DFT results

Crystal & Symmetry & Theory & Volume per atom [Å³/atom] \\
\hline
Rb$_2$Si$_4$O$_9$ & P6$_3$/m & r²SCAN & 12.5 \\